PbSnO₃ defect pyrochlore, zero applied stress | HSE06 on r2SCAN+rVV10 geometries (remark: not checked against measurements; the defect-pyrochlore cell's phonons weren't tested) | relative energy (perovskite = 0) 115.3 meV per formula unit
ilmenite-type BaTiO3, stress-free | PBEsol (remark: not checked against measurements; the ilmenite-type cell's phonons weren't tested) | relative energy (perovskite = 0) 679.5 meV per formula unit
CdZrO₃ defect pyrochlore, zero applied stress | LDA (remark: not checked against measurements; the defect-pyrochlore cell is probably only metastable; the defect-pyrochlore cell's phonons weren't tested) | relative energy (perovskite = 0) 1873.8 meV per formula unit
BaSnO₃ defect pyrochlore, zero applied stress | LDA (remark: not checked against measurements; the defect-pyrochlore cell's phonons weren't tested) | relative energy (perovskite = 0) 1362.4 meV per formula unit
ilmenite-type SrHfO3, stress-free | PBEsol (remark: not checked against measurements; the ilmenite-type cell's phonons weren't tested) | relative energy (perovskite = 0) 376.4 meV per formula unit
4H-CdTiO₃, zero applied stress | LDA (remark: not checked against measurements; the 4H hexagonal cell's phonons weren't tested) | relative energy (perovskite = 0) 278.2 meV per formula unit
SrCeO₃ in the ilmenite (FeTiO3-type) structure, zero applied stress | PBEsol (remark: not checked against measurements; the ilmenite-type cell's phonons weren't tested) | relative energy (perovskite = 0) 128.4 meV per formula unit
KNbO₃ defect pyrochlore, zero applied stress | LDA (remark: not checked against measurements; the defect-pyrochlore cell's phonons weren't tested) | relative energy (perovskite = 0) 368.0 meV per formula unit
4H-AgNbO₃, zero applied stress | r2SCAN+rVV10 (remark: not checked against measurements; the 4H hexagonal cell's phonons weren't tested) | relative energy (perovskite = 0) 509.7 meV per formula unit
PbHfO₃ in the ilmenite (FeTiO3-type) structure, zero applied stress | HSE06 on r2SCAN+rVV10 geometries (remark: not checked against measurements; the ilmenite-type cell's phonons weren't tested) | relative energy (perovskite = 0) 71.0 meV per formula unit
4H hexagonal NaNbO3, stress-free | LDA (remark: not checked against measurements; functionals give different forms of the 4H hexagonal cell; the 4H hexagonal cell's phonons weren't tested) | relative energy (perovskite = 0) 592.2 meV per formula unit
LaInO₃ in the ilmenite (FeTiO3-type) structure, zero applied stress | HSE06 on r2SCAN+rVV10 geometries (remark: not checked against measurements; the ilmenite-type cell's phonons weren't tested) | relative energy (perovskite = 0) 479.0 meV per formula unit
4H-LaErO₃, zero applied stress | r2SCAN+rVV10 (remark: not checked against measurements; the 4H hexagonal cell is probably only metastable; the 4H hexagonal cell is partly reconstructed; the 4H hexagonal cell's phonons weren't tested) | relative energy (perovskite = 0) 430.3 meV per formula unit
4H-CdSnO₃, zero applied stress | LDA (remark: not checked against measurements; the 4H hexagonal cell's phonons weren't tested) | relative energy (perovskite = 0) 347.5 meV per formula unit
BiScO₃ in the ilmenite (FeTiO3-type) structure, zero applied stress | PBEsol (remark: not checked against measurements; the ilmenite-type cell's phonons weren't tested) | relative energy (perovskite = 0) 327.0 meV per formula unit
SrZrO₃ in the ilmenite (FeTiO3-type) structure, zero applied stress | HSE06 on r2SCAN+rVV10 geometries (remark: not checked against measurements; the ilmenite-type cell's phonons weren't tested) | relative energy (perovskite = 0) 278.8 meV per formula unit